ScGa3Al3N7 (Cm), neutral H interstitial, 42-atom cell by DFT-r2SCAN => computed widest gap near the Fermi level 3.149 eV, computed gap between filled and empty levels 0.000 eV
monoclinic MgCd3Hg2S6 (Cm, no. 8), Au replacing Hg (Au_Hg) (site 1 of 2), substituted fraction x = 1/6 by r²SCAN+rVV10 => net spin moment of the cell 1 μB, largest spin moment on one atom 0.228 μB
monoclinic Hf4ZrS4Se6 (Cm, no. 8) by PET-OMat-S+D3(BJ) (machine-learned potential) => volume 23 Å³ per atom
La6P3As2Bi (C2/m), neutral Bi interstitial, 36-atom cell, from the pure elements by PET-OMat-S (machine-learned potential) => formation energy 2.6 eV
rhombohedral NaAcPo2 (R-3m, no. 166) by DFT-HSE06 => computed band gap 2.0 eV
CuGePSe (R3m), (11-20) surface, 17.3 Å film by DFT-HSE06 => ionization potential 5.0 eV
monoclinic In2Ga6AsSb7 (Cm, no. 8), neutral Ga-site vacancy (V_Ga) (site 5 of 6), 48-atom supercell by DFT-r2SCAN => mean outward shift of the defect site's first shell of neighbours -0.216 Å, largest shift of a host atom 0.257 Å
orthorhombic Co5PdHfGe4 (Amm2, no. 38) by DFT-PBEsol => computed band gap 0.0 eV
NbCoGe (Pnma) by DFT-r2SCAN => volume 14 Å³ per atom
cubic PuZn2 (Fd-3m, no. 227), Hf replacing Pu (Hf_Pu), substituted fraction x = 1/8 by DFT (LDA) (remark: doubtful: it includes the strain energy of another functional's geometry) => substitution energy 0.1 eV
hexagonal CaPd12 (P6/mmm, no. 191), Cd replacing Pd (Cd_Pd) (15-fold site), doped with 2.78% cadmium by DFT-r2SCAN => lattice constant a 5.237 Å, lattice constant c 9.059 Å, mean distance from the doped site to its 15 nearest neighbours 3.027 Å, change in volume per atom 0.623 %
tetragonal LuFe4Al8 (I4/mmm, no. 139), neutral Fe-site vacancy (V_Fe), 26-atom supercell by DFT-r2SCAN => density of states within about 0.4 eV of the Fermi level 0.474 states/eV per atom, spin polarisation near the Fermi level -33.68 %, net spin moment of the cell 12.41 μB, largest spin moment on one atom 2.220 μB
tetragonal CsMnF4 (P4/n, no. 85), neutral Mn-site vacancy (V_Mn), 24-atom supercell by r²SCAN+rVV10 => net spin moment of the cell 11 μB, largest spin moment on one atom 3.324 μB
rhombohedral Ni6Ga8Al (R-3, no. 148), Ge replacing Ga (Ge_Ga) (6-fold site), substituted fraction x = 1/16 by DFT-r2SCAN => lattice constant a 6.956 Å, lattice constant c 14.56 Å, mean distance from the doped site to its 6 nearest neighbours 2.391 Å, change in volume per atom 0.015 %
rhombohedral TiCl2 (R3m, no. 160), 2D sheet, 1L by TASK => electron affinity 3.1 eV
cubic TiMnRuAl (F-43m, no. 216) by DFT-PBEsol => density of states within about 0.4 eV of the Fermi level 0.831 states/eV per atom, spin polarisation near the Fermi level -77.51 %, largest spin moment on one atom 2.018 μB
InAlAsSb (P3m1), neutral Al-on-Sb antisite, 36-atom cell by DFT-r2SCAN (remark: doubtful) => net spin moment of the cell 0.500 μB, largest spin moment on one atom 0.093 μB
TaAl6, (101) film, about 8 Å thick ({771} on the underlying cubic axes), with Cu for the outermost Al by HSEsol => computed band gap 0.0 eV
(100)-oriented orthorhombic FrCuO surface (Cmcm, no. 63), slab thickness = 15.2 Å by PET-MAD-S 1.6 (machine-learned potential) => surface energy 0.3 J/m²
monoclinic HfNbCrN3 (C2/m, no. 12) by MS1 (remark: not the ground state; doubtful: it includes the strain energy of another functional's geometry) => formation energy -1.1 eV per atom
monoclinic CaCu6Al6 (C2/m, no. 12), neutral Al-on-Cu antisite (Al_Cu) (site 1 of 2), 26-atom supercell by AM05 => density of states within about 0.4 eV of the Fermi level 0.257 states/eV per atom
LaAuN (P4/nmm), neutral Au vacancy, 24-atom cell by MS0 => density of states within about 0.4 eV of the Fermi level 0.223 states/eV per atom
Ir7Rh2 (P-31m) by r²SCAN+D3(BJ)+SOC => computed band gap 0.0 eV
FeCo3Pd3 (Imm2), (100) surface, 5.3 Å film by DFT-r2SCAN => work function 4.3 eV